DFT results

[PBEsol ΔSCF on r2SCAN+rVV10 geometries] bare (0001)-oriented ruthenium surface, surface Ru atom (bonded to 9 Ru, and to Ta of the adsorbate; 0.1 Å below the adsorbate-free surface's top heavy atom) beside intact adsorbed TaCl5, coverage 0.99 per nm² (remark: its lab check passed, but had no case like this): binding energy of the Ru 3d5/2 photoemission line (zero at the Fermi level, calibrated using one measured line) = 279.62 eV, EB(Ru 3d5/2) − EB(substrate Ru 3d5/2) = -0.38 eV
[PBEsol ΔSCF on r2SCAN+rVV10 geometries] clean RuAl(110) slab, surface Ru atom (bonded to H, 6 Al and 4 Ru, and to S of the adsorbate; 0.2 Å above the adsorbate-free surface's top heavy atom) beside reacted EtSH (split into C2H5S (on Ru) and H (on Ru)), coverage 1.00 per nm² (remark: its lab check passed, but had no case like this; its calibration, in a metal, may not carry over; other products may be lower): binding energy of the Ru 3d5/2 photoemission line (zero at the Fermi level, calibrated using one measured line) = 279.09 eV